With r2SCAN+rVV10, we obtain for a neutral In atom on Ge's site in clean (111) surface of germanium in its 2×2 adatom reconstruction (periodic surface cell, 1.66 nm²) a mean length of the In atom's bonds to the host (in an adatom's place) of 2.84 Å, a mean length of the In atom's bonds to the host (in the top atomic layer (a site that bears an adatom)) of 2.71 Å, a mean length of the In atom's bonds to the host (in the top atomic layer (a threefold site)) of 2.60 Å, a mean length of the In atom's bonds to the host (in the second atomic layer) of 2.62 Å, a mean length of the In atom's bonds to the host (in the third atomic layer) of 2.60 Å and a mean length of the In atom's bonds to the host (in the sixth atomic layer) of 2.56 Å.